DFT results

Compound  Space group  System  Functional  Remark  Result
SiPb  P6_3mc  In_Pb defect, 1/18 substitution  GGA-PBE  -  average DOS within approximately ±0.4 eV of the Fermi level 0.143 states/eV per atom
PdSe2  Pa-3  -  optB86b-vdW  -  average DOS within approximately ±0.4 eV of the Fermi level 0.580 states/eV per atom
Zn4ZrSb2As2  P4/mmm  Hf substituting for Zr, 1 in 4  MACE-MPA-0 (machine-learned potential)  -  energy of substitution 0.27 eV
LiGaAsI  R3m  -  GGA-PBE  -  a 4.139 angstrom; c 22.44 angstrom
MgY2  R32  Sc substituting for Y (next to 4 Mg and 8 Y), 1 in 16  GGA-PBEsol  -  energy of substitution 0.06 eV
IrCu5  C2/m  (100) slab, 6.3 Å slab  PET-OMat-S (machine-learned potential)  -  surface energy σ 1.62 J m⁻²
CaMgF4  P4/mmm  -  r²SCAN  -  computed band gap 7.09 eV
thorium germanate  I4_1/amd  Ta_Th defect, 1/6 substitution  r2SCAN+D3(BJ)  doubtful: differences from other cells or methods may come from unequal k-meshes, smearings or other settings  maximum atom-resolved spin moment 0.520 μB